Calculations on a Ti₂TaNi₂Al₅(100) slab (P4/mbm) (17.2 Å thin film) with BEEF-vdW yield a density of states within about 0.2 eV of the Fermi level of 0.605 states/eV per atom.
With r2SCAN, we obtain for Sc₄GaAlN₂ (P6̄m2) a formation energy of -1.31 eV per atom.
Calculations on a (101) film of La2PdGa10 (about 13 Å thick (on the ordered crystal's own axes)) with HSE06 yield a work function of 4.12 eV.
With PBEsol, we obtain for Ru_Fe in Fe₂CoPt₃Ni₂ (Pmmm) (1 in every 8 substituted) a density of states within about 0.4 eV of the Fermi level of 0.911 states/eV per atom, a spin polarisation near the Fermi level of -34.60 %, a net spin moment of the cell of 39.02 μB and a largest spin moment on one atom of 3.076 μB.
With PBEsol, we obtain for SnSi₅N₈ (F4̄3m) a formation energy of -0.87 eV per atom.
With r2SCAN, we obtain for Sr₂MnBiO₆ (C2/m) a mean distance from Sr to its 5 nearest neighbours of 2.606 Å.
Calculations on a LaY₄(0001) slab (R3̄m) (14.4 Å thin film) with r2SCAN yield a work function of 3.24 eV.
Calculations on neutral v_Ga (site 1 of 2) in Ga₃AlN₄ (Pmm2) (32-atom cell, chemical potentials of the pure elements) with PBEsol yield a formation energy of 7.58 eV.
With PBEsol, we obtain for VMo₂B₂ (P4/mbm) a bulk modulus of 311 GPa.
With r2SCAN, we obtain for a BaMg₂AgZn(100) slab (I4mm) (4.6 Å thin film) a surface energy of 0.68 J/m².
Calculations on Ni_Al in B20 PdAl (1 in every 16 substituted) with PBEsol yield a substitution energy of 2.11 eV.
Calculations on the (100) surface of NpPd2Si2 (I4/mmm) (4.0 Å film) with LDA (remark: not the ground state) yield a net magnetic moment of 0.81 μB per atom.